First-principles data

Calculations on dissolved Mo in WC (P-6m2) (rich limits set by the pure elements or spontaneous vacancies, ignoring other compounds) with DFT-r2SCAN (remark: this method missed its lab check) yield an equilibrium activation energy of diffusion by W vacancies, from its most stable site (W-rich) of 10.43 eV and an equilibrium activation energy of diffusion by W vacancies, from its most stable site (C-rich) of 9.97 eV.